r²SCAN gives WPb<sub>2</sub>O<sub>5</sub> in Cc, monoclinic a density of 9.29 g/cm³ and a cohesive energy of 5.34 eV/atom.